Simulation summary

## Y2PtAg (Fm-3m)
PBEsol results
Θ_D (elastic): 228.4 K

## MgO₆Zn₅ (P31m)
PBEsol results
Θ_D (elastic): 411.6 K

## Ge₂Hf₂NbTa (Immm)
HSE06 results
Θ_D (elastic): 322.7 K

## WTi4 (C2/m)
PBEsol results
Θ_D (elastic): 336.9 K